Calculated properties

Within PET-OMAD-S (machine-learned potential), WMoP3As [Cm] is found to have a ΔEf of -0.45 eV per atom. Within DFT-LDA, BiSbTe3 [P21/m] (remark: doubtful: it includes the strain energy of another functional's geometry) is found to have a ΔEf of -0.16 eV per atom. Mg8SnSi2Ge [I4/mmm] was studied in GGA-PBE, where its ΔEf equals -0.18 eV per atom. InGa2AlSb3As [Cm] was studied in PET-OMAD-S (machine-learned potential), where its ΔEf equals -0.12 eV per atom. Mg4Zn3O7 [C2/m] was studied in r2SCAN+rVV10, where its ΔEf equals -2.41 eV per atom. In3Al3P3Sb2As [P31m] was studied in r²SCAN, where its ΔEf equals -0.34 eV per atom. Within MACE-MPA-0+D3(BJ) (machine-learned potential), Y2Bi3SbO8Br2 [I4mm] is found to have a ΔEf of -2.27 eV per atom. Within r²SCAN, In3GaTe4 [Cmcm] is found to have a ΔEf of -0.37 eV per atom. A 2D sheet of MoPBr [P63mc] (1L nanosheet) was studied in DFT-LDA (remark: doubtful: it includes the strain energy of another functional's geometry), where its ΔEf equals -0.29 eV per atom. Y2Ni2BiSb [R3m] was studied in GGA-PBEsol, where its ΔEf equals -0.84 eV per atom. AgCu5Sn2 [Pmm2] was studied in MS2 (remark: doubtful: it includes the strain energy of another functional's geometry), where its ΔEf equals -0.02 eV per atom. InAl2P3 [P3m1] was studied in PET-OMat-S (machine-learned potential) (remark: doubtful: it includes the strain energy of another functional's geometry), where its ΔEf equals 0.12 eV per atom. Ca2SnO4 [Pbam] was studied in GGA-PBEsol, where its ΔEf equals -2.64 eV per atom. NiAl4 [I4/m] was studied in GGA-PBEsol, where its ΔEf equals -0.18 eV per atom. double perovskite Sr2AlTaO6 [Fm-3m] was studied in GGA-PBE, where its ΔEf equals -3.08 eV per atom. CdMg3S3Se [R3m] was studied in r²SCAN, where its ΔEf equals -1.40 eV per atom.